DFT results

crystal  case  method  remark  result
anatase (titanium(IV) oxide)  N_O defect, charge +2, spin 1/2, about Cs symmetry, nucleus: O with 3 Ti at 1.90 to 1.98 Å, 2.69 Å from the atom with the most spin, mean of 2 alike  r2SCAN on HSE06 geometries  this charge is never the stable one; in a test radical the isotropic part was over 25% off the all-electron value  Fermi contact hyperfine coupling a_iso of ¹⁷O -5.72 MHz; ¹⁷O axial hyperfine parameter b with A∥ = a + 2b -3.08 MHz
SiO2(101) (α-cristobalite, single SiOH: 4.9 nm⁻²)  C atom (bonded to 2 H, O and C; one of 4 alike) of intact adsorbed Hf(OEt)4, surface coverage 0.61 nm⁻²  PBEsol ΔSCF on r2SCAN+rVV10 geometries  not checked against measurements; at best metastable, as a reacted form is lower  core-level C 1s binding-energy shift (relative to C bonded to 2 H, O and C in gaseous Hf(OEt)4) -0.47 eV